Calculated properties

Formula	Space group	Case	Theory	Result
Al₄NiCo₂Ir	Pmmm	-2.25% biaxial strain in the (001) plane, other dimensions held	r2SCAN	calculated bandgap 0.00 eV
Zr₃HfSe₆S₂	-	two-dimensional (2D) nanosheet	LDA	E_vac − E_CBM 5.50 eV
HfCaO₂S	P4/mmm	-	PBEsol	C33 199.8 GPa; C44 36.77 GPa; VRH Poisson's ratio 0.269; polycrystalline longitudinal elastic wave velocity vl 6.319 km s⁻¹; shear sound speed (polycrystalline) 3.554 km s⁻¹; Debye temperature (elastic) 459.7 K
La₂ScYO₆	P3̄m1	-	r2SCAN	effective mass of electrons 0.55 m_0
ZnMgO₂	Pmn2₁	-	PBE	lattice parameter along the a axis 3.300 Å; unit-cell parameter b 5.669 Å; c-axis lattice parameter 5.241 Å; density 4.122 g/cm^3; mean nearest-neighbor separation 1.990 Å; shortest distance between zinc and a neighbouring atom 1.998 Å
KC	I41/acd	-	TPSS	calculated bandgap 3.70 eV
SiMoN2Cl4	Amm2	-	LDA	effective mass of electrons 1.22 m_0
Al₄O₅	Cmcm	-	HSE06	calculated bandgap 1.91 eV